- Ba2Ag3In6 in P31m, neutral In vacancy (4-fold site), 33-atom cell, from the pure elements: BEEF-vdW (remark: doubtful: it includes the strain energy of another functional's geometry) formation energy 0.64 eV
- TiNbCo5Al in P4/mmm, V substituting for Ti, 1 in 4: r2SCAN+rVV10 energy of substitution 0.81 eV
- Ca3CuN2O in P4/mmm, (110) surface, 4.9 Å film: DFT-PBEsol surface energy σ 0.71 J/m2
- YZr5Zn6 (001) in Immm, #71, 21.2 Å thick layer: DFT-PBEsol electronic DOS in a window of about ±0.2 eV centered on the Fermi energy 0.790 states/eV per atom
- Sc2Co2Zn in Immm: PET-OMat-S (machine-learned potential) volume 15.8 Å³ per atom
- TaMoS4 in P-6m2, #187: rev-vdW-DF2 electronic DOS in a window of about ±0.4 eV centered on the Fermi energy 0.349 states/eV per atom
- BaPbHgO2Br2 in Cm, #8: DFT-HSE06 a-axis length 12.04 Å, b lattice parameter 4.160 Å, c 8.427 Å, crystallographic density Dx 6.831 g/cm³, average nearest-neighbor distance ⟨dNN⟩ 2.509 Å, angle β between the conventional lattice vectors a and c 121.9 °
- K2NH5 in Cm: B3PW91 computed band gap 5.13 eV
- MnHgC4N4S4 in I-4: AM05 max. atomic spin moment ms 3.788 μ_B
- K2PbW2O8 in R-3m: DFT-r2SCAN heat of formation -2.23 eV/atom
- ZnIn5Te8 in C2, neutral F interstitial, 28-atom cell, from the pure elements: SevenNet-0 (machine-learned potential) formation energy -2.82 eV
- Mg4RhNi in I422, #97, neutral interstitial O atom, 24-atom simulation cell: DFT-r2SCAN electronic DOS in a window of about ±0.4 eV centered on the Fermi energy 0.404 states/eV per atom
- TaPdTe5 in Cmcm, #63, two-dimensional (2D) nanosheet, layer number N = 1: PET-OMAD-S (machine-learned potential) (remark: doubtful: it includes the strain energy of another functional's geometry) heat of formation -0.31 eV/atom
- Rb4KH5 in R-3m, (11-20) surface, 6.2 Å film: DFT-PBEsol EA 1.14 eV
- antifluorite dipotassium polonide (111), 14.3 Å thick layer: HSE12 EA 1.54 eV
- Ta5Mo (110) in P4/mmm, #123, 4.6 Å thick layer: DFT-PBEsol surface energy σ 2.74 J/m2
- stannite-type CZGeS, vanadium-on-Zn substitution, site fraction 1/4: DFT-HSE06 (remark: doubtful: the moment doesn't fit the electron count, so bands are partly filled on this k-mesh) computed largest energy gap near the Fermi level 0.751 eV, computed E_LUMO − E_HOMO 0.000 eV, total spin moment per cell 1.25 μ_B, max. atomic spin moment ms 1.597 μ_B; vs measured: undoped Cu2ZnGeS4 (stannite, I-42m): band gap = 2.25 eV (300 K, direct)
- Co3B (tricobalt boride) in Pnma, #62, (100) face, 12.7 Å thick layer: DFT-PBEsol work function Φ 4.82 eV
- ScMn2C2 in Fddd, #70: r2SCAN+rVV10 electronic DOS in a window of about ±0.4 eV centered on the Fermi energy 0.654 states/eV per atom
- TiNiZnIn in F-43m, (110) surface, 6.6 Å film: DFT-r2SCAN electronic DOS in a window of about ±0.2 eV centered on the Fermi energy 0.738 states/eV per atom
- Ti2FeIr2PdZn2 in P-4m2, #115: BLYP electronic DOS in a window of about ±0.4 eV centered on the Fermi energy 0.340 states/eV per atom
- M-type lutetium orthotantalate in C2/c, #15: DFT-HSE06 computed band gap 5.67 eV
- stannite copper cadmium germanium selenide in I-42m, #121, Mo-on-Ge substitution, site fraction 1/5: DFT-PBEsol energy of substitution 1.26 eV
- TiMo (010) in Pmmn, #59, 7.9 Å thick layer: EAM (force field) surface energy σ 1.95 J/m2
- L12 TaCo3 in Pm-3m, #221, In-on-Co substitution, site fraction 1/24: DFT-PBEsol electronic DOS in a window of about ±0.4 eV centered on the Fermi energy 1.002 states/eV per atom
- La2FeSnO6 (11-20) in R-3, #148, 8.7 Å thick layer: DFT-r2SCAN (remark: not the ground state; doubtful: the cell's symmetry or starting geometry may have kept it from a lower structure) work function Φ 4.61 eV
- PbSnS2 in R-3m, #166, neutral Sn-site vacancy, 32-atom simulation cell: DFT-r2SCAN avg. 1NN radial relaxation around the defect (+ outward, − inward) 0.192 Å, maximum host-atom displacement 0.306 Å
- PtNi4Cu4 (100) in I4/mmm, #139, 11.4 Å thick layer: DFT-PBEsol (remark: doubtful: a missing or small moment may come from starting with too little spin, or none) electronic DOS in a window of about ±0.2 eV centered on the Fermi energy 1.418 states/eV per atom
- Mo6MnTe6 in C2/m, #12, neutral Te-on-Mo antisite (site 2 of 3), 26-atom cell, μi = μi(pure element): r2SCAN+rVV10 (remark: not the ground state) formation energy 2.73 eV
- CoGaB2O6 in R-3, #148, Cd-on-Ga substitution, site fraction 1/4: DFT-r2SCAN (remark: doubtful: the moment doesn't fit the electron count, so bands are partly filled on this k-mesh) total spin moment per cell 16.42 μ_B, max. atomic spin moment ms 3.167 μ_B
- Sr3Bi2O (110) in Cmcm, #63, 3.8 Å thick layer: DFT-HSE06 (remark: doubtful: it includes the strain energy of another functional's geometry) surface energy σ 0.57 J/m2
- NiS2 in Pnnm, (100) surface, 4.5 Å film: DFT-r2SCAN surface energy σ 0.72 J/m2